First-principles data

AsCa<sub>2</sub>Ge<sub>2</sub>PRu<sub>4</sub> [Amm2, No. 38] by HSEsol -> calculated electronic band gap 0.00 eV
KRbPdH2 [Cmcm] by DD-RSH-CAM -> calculated electronic band gap 2.25 eV
C<sub>6</sub>HfSi<sub>4</sub>Zr [Cm, No. 8] by HSE -> calculated electronic band gap 1.17 eV
Ga<sub>2</sub>GeO<sub>5</sub> [Cmcm, No. 63] by HISS -> calculated electronic band gap 5.90 eV